At the HSE06 level, Be on Si's site next to F on C's site in 4H-SiC in P63mc (4H polytype, charge 0, spin 1/2, on the hexagonal site of Si and the quasi-cubic site of C, about C1 symmetry) (remark: this charge is never the stable one) shows a net spin magnetization summed over all Be sites of 0.02 electrons, a net spin magnetization summed over all C sites of 0.20 electrons, a net spin magnetization summed over all F sites of 0.11 electrons and a net spin magnetization summed over all Si sites of 0.67 electrons.
According to DD-PBE0 on HSE06 geometries, the complex formed by a substitutional sulfur impurity and a substitutional beryllium impurity (SC–BeC) in diamond (C) (-1 charge state, S = 1/2, symmetry close to Cs) has a net spin magnetization summed over all Be sites of 0.01 electrons, a net spin magnetization summed over all C sites of 0.73 electrons and a net spin magnetization summed over all S sites of 0.27 electrons.
According to DD-PBE0 on HSE06 geometries, the complex formed by an iron substitutional on gallium and a beryllium substitutional on gallium (FeGa–BeGa) in monoclinic Ga$_2$O$_3$ (q = -1, S = 5/2, 4-fold and 6-fold coordinated Ga sites with mean O–Ga distances of 1.84 and 2.00 Å, approximate C1 symmetry) has a net spin magnetization summed over all Be sites of 0.01 electrons, a net spin magnetization summed over all Fe sites of 4.30 electrons, a net spin magnetization summed over all Ga sites of 0.03 electrons and a net spin magnetization summed over all O sites of 0.67 electrons.